Computed values

TiP (P63/mmc) was studied in r2SCAN meta-GGA, where its formation energy equals -1.31 eV per atom. In the lab, it shows a formation enthalpy of -283 kJ/mol, or -1.47 eV/atom (hexagonal, 298 K). Within DFT (PBE), CsRu2As2 (I4/mmm) is found to have a density of 6.49 g/cm³, a cohesive energy of 4.42 eV/atom and a states at Fermi level of 0.60 per eV per atom. Within r2SCAN+rVV10, a TlBaGeH(10-12) slab (P3m1) (remark: may be polar) is found to have a surface energy of 0.76 J/m². a CsCl-type RuZr(110) slab was studied in r2SCAN+rVV10, where its work function equals 4.29 eV.